silicon-I, cerium substitutional / DD-RSH-CAM (remark: not converged with the cell's size; less sure for a partly filled d or f shell; a charge may not be stable; not checked against measurements) / charge-state transition level (+/0) referenced to the VBM: 0.58 eV / charge-state transition level (+/0) under the CBM: 0.51 eV / charge-state transition level (0/−) referenced to the VBM: 0.70 eV / charge-state transition level (0/−) under the CBM: 0.39 eV
chlorine-terminated Si(001)-2×1 surface, reaction AsH3(g) + Cl* → AsH2* + HCl(g) (exchange with a surface group; the two bonds swap partners) at a surface Ge atom next to Ge, 2.36 nm² supercell / r²SCAN+rVV10 / length of the newly formed As-Ge bond in the product: 2.44 Å